Q: What does PET-OMat-S (machine-learned potential) give for a (11$\bar{2}$0) slab of Co$_3$AgCu$_2$ in P3m1 (film thickness 6.4 Å)?
A: The surface energy is 1.57 J/m2.

Q: What does WC give for the (110) surface of Mg2Rh in I4/mmm (8.9 Å film) (remark: doubtful)?
A: The density of states within about 0.2 eV of the Fermi level is 0.482 states/eV per atom.